DFT results

* ordered Cd₀.₇₅Zn₀.₂₅Se₀.₅Te₀.₅ in R3m: PBEsol Voigt–Reuss–Hill shear modulus 16.68 GPa, VRH-averaged elastic modulus E 44.89 GPa, elastic constant C11 74.78 GPa, elastic constant C12 36.62 GPa, elastic constant C13 33.23 GPa
* Mn2CoPd3 in Cmmm: optB88-vdW D(E) averaged from about 0.2 eV below to about 0.2 eV above EF 0.840 states/eV per atom, spin polarization near the Fermi level -50.10 %, largest local magnetic moment (spin contribution) 3.784 μ_B
* SiGe₄C₃ in I4̄2m, biaxial ε∥ = +1.5%, (100) plane: r²SCAN calculated band-gap energy 0.5 eV
* tellurium dioxide in C2/c, +3% [100]/[010] shear strain: HSE06+D3 effective mass of electrons 0.49 m0
* Ir2Pt5Ge3Si5 in R3m: PBEsol crystal density 11.32 g/cm^3, average distance from each atom to its closest neighbor 2.459 angstrom, lattice parameter along the a axis 3.644 angstrom, unit-cell edge length c 65.74 angstrom, mean distance between the Ir site and its first-shell neighbors 2.502 angstrom
* Ca₂MgAsN in P4/mmm: HSE06 B0 73 GPa
* Cd4SSe2Te in P4/mmm: r²SCAN elastic constant C33 108.8 GPa, elastic constant C44 29.03 GPa, ν (Hill average) 0.294, polycrystalline longitudinal sound velocity 3.995 km/s, polycrystalline transverse sound velocity 2.158 km/s, Debye temperature from elastic wave velocities 249.3 K
* ordered Mg₀.₂₅Cd₀.₅Hg₀.₂₅S in I4̄2m, -0.8% [100] uniaxial strain: PBEsol effective mass of electrons 0.14 m0